| Formula | Symmetry | System | Functional | Result |
|---|---|---|---|---|
| Zr<sub>4</sub>CN<sub>3</sub> | R-3m | +4.5% shear deformation between [0001] and [1-100] | HSE06 | calculated E<sub>gap</sub> 0.0 eV |
| SrNbIr<sub>2</sub>Al | I-4m2 | - | PBEsol | frequency of the lowest Γ-point optical mode (negative values denote imaginary frequencies) 117.5 cm-1; ρ<sub>ph</sub>(300 K) in the ab plane 55.29 μΩ-cm; c-axis ρ<sub>e</sub>-ph at 300 K 60.65 μΩ-cm; λ<sub>ep</sub> 0.474; electron mean free path at 300 K 3.401 nm |